DFT results

crystal, system, theory, remark, "κ_⊥ (static, perpendicular to c, fixed strain)", static dielectric constant along c at fixed strain
wurtzite-type AlN with lutetium substituted on 8.33% of the cation sites, "zero external stress, random alloy modelled by one Al44Lu4N48 SQS", LDA, -, 8.50, 10.33
"wurtzite Al0.67Sc0.33N alloyed with Mg and Ti at 2.08% and 2.08% of the cation sites, respectively", "zero external stress, random alloy modelled by one Al30Sc16TiMgN48 SQS", HSE06, -, 9.38, 13.25
wurtzite-type GaN with yttrium substituted on 16.7% of the cation sites, "(0001) thin film under 0% biaxial strain, one quasirandom Ga40Y8N48 supercell", r2SCAN+rVV10, not checked against measurements, 10.64, 12.55
wurtzite-type GaN with neodymium substituted on 4.17% of the cation sites, "zero external stress, random alloy modelled by one Ga46Nd2N48 SQS", PBEsol, not checked against measurements, 10.64, 11.83
wurtzite AlN with Lu on 33.3% of the cation sites, "(0001) film at -3% biaxial strain, one quasi-random Al32Lu16N48 cell", LDA, not checked against measurements, 9.53, 11.19
wurtzite AlN with Ca on 8.33% of the cation sites and Si on 8.33% of the cation sites, "(0001) film at -1% biaxial strain, one quasi-random Al40Ca4Si4N48 cell", r2SCAN+rVV10, not checked against measurements, 8.22, 9.79
"Hf,C-codoped wurtzite AlN with 4.17% of the cation sites occupied by Hf and 4.17% of the anion sites by C", "zero external stress, random alloy modelled by one Al46Hf2C2N46 SQS", PBEsol, -, 8.71, 12.03
wurtzite-type ZnO with magnesium substituted on 33.3% of the cation sites, "(0001) thin film under -3% biaxial strain, one quasirandom Zn32Mg16O48 supercell", r2SCAN+rVV10, not checked against measurements, 6.99, 7.55
"wurtzite AlN alloyed with Mg and Ti at 8.33% and 8.33% of the cation sites, respectively", "(0001) thin film under -3% biaxial strain, one quasirandom Al40Mg4Ti4N48 supercell", r2SCAN+rVV10, not checked against measurements, 8.17, 10.03
"w-AlN:In with In at 8.33% of cation sites, located in every other (0001) cation plane", "variable-cell relaxation to zero stress, Al44In4N48 supercell", HSE06, -, 8.02, 9.39
"wurtzite AlN alloyed with Ca and Ti at 16.7% and 16.7% of the cation sites, respectively", "(0001) thin film under -1% biaxial strain, one quasirandom Al32Ca8Ti8N48 supercell", PBEsol, not checked against measurements, 10.71, 13.26
"wurtzite AlN alloyed with Sr and Zr at 12.5% and 12.5% of the cation sites, respectively", "zero external stress, random alloy modelled by one Al36Sr6Zr6N48 SQS", r2SCAN, -, 10.37, 12.35
"wurtzite AlN alloyed with Zn and Ti at 8.33% and 8.33% of the cation sites, respectively", "(0001) thin film under +3% biaxial strain, one quasirandom Al40Zn4Ti4N48 supercell", r2SCAN, not checked against measurements, 9.45, 12.82
wurtzite-type Al0.75Sc0.25N with lanthanum substituted on 16.7% of the cation sites, "(0001) thin film under +3% biaxial strain, one quasirandom Al28Sc12La8N48 supercell", r2SCAN, not checked against measurements, 13.51, 17.42
"wurtzite GaN alloyed with Ca and Ta at 33.3% and 16.7% of the cation sites, respectively", "zero external stress, random alloy modelled by one Ga24Ca16Ta8N48 SQS", r2SCAN+rVV10, not checked against measurements, 12.99, 14.33
wurtzite-type AlN with iron substituted on 16.7% of the cation sites, "zero external stress, random alloy modelled by one Al40Fe8N48 SQS", r2SCAN, an electronic state is unsure, 8.81, 10.43
wurtzite-type ZnO with magnesium substituted on 4.17% of the cation sites, "zero external stress, random alloy modelled by one Zn46Mg2O48 SQS", LDA, not checked against measurements, 9.08, 9.84
wurtzite AlN with Mg on 25% of the cation sites and Ta on 12.5% of the cation sites, "(0001) film at -2% biaxial strain, one quasi-random Al30Mg12Ta6N48 cell", r2SCAN, not checked against measurements, 8.67, 10.54
wurtzite GaN with Sc on 41.7% of the cation sites, "(0001) film at +1% biaxial strain, one quasi-random Ga28Sc20N48 cell", r2SCAN, not checked against measurements, 11.15, 14.67
wurtzite-type GaN with scandium substituted on 50% of the cation sites, "(0001) thin film under +3% biaxial strain, one quasirandom Ga24Sc24N48 supercell", LDA, not checked against measurements, 12.40, 25.98
wurtzite-type AlN with scandium substituted on 29.2% of the cation sites, "zero external stress, random alloy modelled by one Al34Sc14N48 SQS", LDA, -, 9.60, 12.97
wurtzite-type GaN with erbium substituted on 33.3% of the cation sites, "zero external stress, random alloy modelled by one Ga32Er16N48 SQS", LDA, not checked against measurements, 11.24, 14.19
"wurtzite AlN alloyed with Ca and Ge at 8.33% and 8.33% of the cation sites, respectively", "zero external stress, random alloy modelled by one Al40Ca4Ge4N48 SQS", LDA, -, 8.75, 10.35
wurtzite-type Al0.75Sc0.25N with gadolinium substituted on 12.5% of the cation sites, "zero external stress, random alloy modelled by one Al30Sc12Gd6N48 SQS", LDA, -, 10.57, 15.05